First-principles data

Formula; Symmetry; Case; Method; Result
TiPt5Au3; Imm2; -; HSE06; "density of states within about 0.4 eV of the Fermi level 0.403 states/eV per atom; energy of mixing from TiPt8 and TiAu8 in the I4/mmm structure -2.871 meV/atom"
Sn6Si5C; Cm; -; PBEsol; density of states within about 0.4 eV of the Fermi level 0.164 states/eV per atom
CuCo₈; I4/mmm; (0 0 1) face, 3.5 Å film; PBEsol; surface energy 2.76 J/m²
ordered Al₀.₂₅Ga₀.₇₅As₀.₂₅Sb₀.₇₅; Cm; -; PBEsol; density of states within about 0.4 eV of the Fermi level 0.057 states/eV per atom